DFT results

- monoclinic Hf₀.₅Zr₀.₅O₂, space group P21/c, doped with lithium (6.25% of cation sites) and containing 4.69% compensating oxygen vacancies, 0 GPa, Hf₁₅Zr₁₅Li₂O₆₁ quasirandom supercell, single configuration: DFT (PBEsol) (remark: not checked against measurements) smallest of the three pseudocubic lattice parameters 5.123 Å, second-longest pseudocubic lattice parameter 5.158 Å, longest pseudocubic lattice constant 5.290 Å
- P42/nmc-phase Hf₀.₅Zr₀.₅O₂ whose cation sites are 12.5% Ta and whose anion sites are 6.25% N, 0 GPa, Hf₁₄Zr₁₄Ta₄O₆₀N₄ quasirandom supercell, single configuration: HSE06 hybrid DFT (remark: not checked against measurements; the tetragonal cell is distorted, and is tetragonal only on average) smallest of the three pseudocubic lattice parameters 5.065 Å, second-longest pseudocubic lattice parameter 5.069 Å, longest pseudocubic lattice constant 5.221 Å
- strontium and molybdenum co-doped HfO₂, monoclinic P21/c polymorph, 3.12% and 3.12% of cation sites respectively, 0 GPa, Hf₃₀SrMoO₆₄ quasirandom supercell, single configuration: DFT-LDA (remark: not checked against measurements) smallest of the three pseudocubic lattice parameters 5.060 Å, second-longest pseudocubic lattice parameter 5.155 Å, longest pseudocubic lattice constant 5.209 Å
- Sr:HfO₂, tetragonal P42/nmc, 3.12% cation-site substitution with 1.56% compensating and 3.12% additional uncompensated O-site vacancies, 0 GPa, Hf₃₁SrO₆₁ quasirandom supercell, single configuration: DFT-LDA (remark: not checked against measurements; the tetragonal cell is distorted, and is tetragonal only on average) smallest of the three pseudocubic lattice parameters 5.029 Å, second-longest pseudocubic lattice parameter 5.036 Å, longest pseudocubic lattice constant 5.082 Å
- monoclinic P21/c phase of ZrO₂ with 12.5% of its cations replaced by Al, one adjacent cation plane after another along the c axis of the polar phase, and 3.12% of its O atoms removed for charge neutrality, Zr₂₈Al₄O₆₂ supercell, zero stress: DFT (PBEsol) (remark: not checked against measurements; the monoclinic phase is strongly distorted) smallest of the three pseudocubic lattice parameters 5.104 Å, second-longest pseudocubic lattice parameter 5.134 Å, longest pseudocubic lattice constant 5.315 Å
- Sc:HfO₂ in the non-polar Pbcn phase, with Sc on 6.25% of cation sites and compensating V_O on 1.56% of O sites, epitaxial constraint: polar phase (111), biaxial strain +3%, orientation of lowest energy for this phase, 1 SQS, Hf₃₀Sc₂O₆₃: r2SCAN meta-GGA (remark: not checked against measurements) smallest of the three pseudocubic lattice parameters 5.015 Å, second-longest pseudocubic lattice parameter 5.221 Å, longest pseudocubic lattice constant 5.561 Å
- tetragonal polymorph of HfO₂ (P42/nmc) with 6.25% of its cations replaced by La, one cation plane normal to the polar phase's b axis being filled before the adjacent one is started, and 1.56% of its O sites left vacant to balance the charge, Hf₃₀La₂O₆₃ supercell, zero stress: r2SCAN+rVV10 (remark: not checked against measurements; the tetragonal cell is distorted, and is tetragonal only on average) smallest of the three pseudocubic lattice parameters 5.109 Å, second-longest pseudocubic lattice parameter 5.126 Å, longest pseudocubic lattice constant 5.148 Å
- ZrO₂ in the centrosymmetric, antipolar orthorhombic Pbca structure, epitaxial constraint: polar phase (101), biaxial strain -3%, orientation chosen by lowest energy for this phase: DFT (PBEsol) (remark: not checked against measurements) smallest of the three pseudocubic lattice parameters 4.899 Å, second-longest pseudocubic lattice parameter 5.054 Å, longest pseudocubic lattice constant 5.244 Å